Calculated properties

According to r2SCAN with HSE06 band edges, Ca_{Ga} in monoclinic CaGa2O4 (lattice site 4e (0.3, 0.1, 0.89), growth environment where the defect forms most readily) (remark: further charges may be stable) has a defect formation energy with EF halfway between the VBM and CBM of 2.13 eV.
At the r2SCAN with HSE06 band edges level, Be_{B} in B2 Ca1 Ge1 O6 [R-3, No. 148] (remark: further charges may be stable) shows a full width at half maximum of the emission band at 300 K for electron capture at charge 0 of 0.80 eV.
At the r2SCAN with HSE06 band edges level, Al_{i} in orthorhombic perovskite ScAlO3 (at the defect's most favorable μ limit) (remark: further charges may be stable) shows a defect formation energy with EF halfway between the VBM and CBM of 3.21 eV.
According to DFT (r2SCAN), the (114) Ag1 Al3 As2 Se2 surface [P-4m2, No. 115] (terminated by Ag1 Al3 As2 Se2 over Ag1 Al3 As2 Se2) has a specific surface energy of 0.61 J/m².
At the r2SCAN with HSE06 band edges level, F_{i} in B2 Ba1 F8 [C2/m, No. 12] shows a full width at half maximum of the emission band at 300 K for electron capture at charge 0 of 0.97 eV.
According to r2SCAN+rVV10 with HSE06 band edges, V_{S} in Ba6 S2 Se1 Te3 [C2/m, No. 12] (remark: further charges may be stable) has a zero-phonon energy for electron capture at a centre of charge +2 of 1.30 eV, a relaxation energy for electron capture in charge state +2 of 0.39 eV, an avg. phonon energy (e⁻ capture at q = +2) of 13 meV, a lower-bound Huang-Rhys factor for capture of an electron by the defect with charge +2 of 30.5, a classical CC-diagram barrier to nonradiative electron trapping by a defect of charge +2 of 0.52 eV and a peak photon energy emitted if electron capture by the +2 charge state is radiative of 0.90 eV.
According to DFT (r2SCAN), the (20-1) C3 Cr2 Sm2 surface [C2/m, No. 12] (terminated by C over Cr) has an electron work function of 4.31 eV.
According to r2SCAN+rVV10, the (0001) surface of rucklidgeite (PbBi2Te4) (terminated by Te over Bi, from the bulk band edges) has a conduction band minimum below the vacuum level of 4.35 eV.